First-principles data

Sc2BiSbO8 in Immm, no. 71 by HSE06 => mean interatomic distance between antimony and its 6 nearest neighbouring atoms 1.996 Å
TaW3 in P4/mmm, no. 123, Nb_W (next to 8 W), site fraction 1/24 by MACE-MPA-0 (machine-learned potential) => substitutional energy -0.05 eV
Mg3Y2Si3N8 in Pm, no. 6, neutral V_Mg (site 2 of 2), calculated in a cell of 32 atoms by HSE06 => computed energy gap between occupied and unoccupied states 1.203 eV, total magnetic moment per cell 2 Bohr magnetons, maximum site-projected spin moment 0.677 Bohr magnetons
MnSnSb2O8 in Cmmm, no. 65, neutral Sn_Sb, calculated in a cell of 24 atoms by HSE06 (remark: not the ground state) => density of states N(E) averaged over approximately EF ± 0.4 eV 0.026 states/eV per atom, spin polarization P close to the Fermi level 93.94 %, total magnetic moment per cell 9 Bohr magnetons, maximum site-projected spin moment 4.355 Bohr magnetons
Hf6CN5 in Cmmm, no. 65, (010) surface plane, film thickness 6.8 Å by HSE06 (remark: doubtful) => density of states N(E) averaged over approximately EF ± 0.2 eV 0.156 states/eV per atom
BaCa2Mg2In2 in R-3m, no. 166, (11-20) surface plane, film thickness 12.7 Å by r2SCAN => mean NN distance 3.126 Å, geometric slab thickness excluding atomic radii 10.68 Å, minimum distance between any two atoms 2.849 Å
FeMn2S4 in Cm, Ge substituting for Mn (6-fold site), 1 in 8 by HSE06 => density of states N(E) averaged over approximately EF ± 0.4 eV 0.079 states/eV per atom, spin polarization P close to the Fermi level 3.69 %, total magnetic moment per cell 0.996 Bohr magnetons, maximum site-projected spin moment 4.436 Bohr magnetons
Ba2SiSe4 in Ama2, neutral Ba vacancy (8-fold site), 28-atom cell by r2SCAN (remark: doubtful: a label or description may not fit the structure that was computed) => avg. 1NN radial relaxation around the defect (+ outward, − inward) -0.045 Å, maximum displacement of a host atom from its unrelaxed position 0.498 Å
rutile iridium oxide, Sc_Ir, site fraction 1/8 by LAK => density of states N(E) averaged over approximately EF ± 0.4 eV 0.464 states/eV per atom
LaScPt2 in P4/mmm, no. 123 by r2SCAN => density of states N(E) averaged over approximately EF ± 0.4 eV 0.727 states/eV per atom
SrMgNiGa in R3m, no. 160 by SevenNet-l3i5 (machine-learned potential) => cell volume per atom 23.0 Å³ per atom
ZrNb2N in P4/nmm, no. 129, (101) surface plane, film thickness 9.4 Å by MACE-MPA-0 (machine-learned potential) => surface energy 2.27 J m⁻²